Calculated properties

SCAN predicts that Sc2Zr2Se3S3 in Pm (remark: doubtful: it includes the strain energy of another functional's geometry) has a ScZrSe3–ScZrS3 mixing energy (P-6c2 endmembers as reference) of 4.041 meV per atom.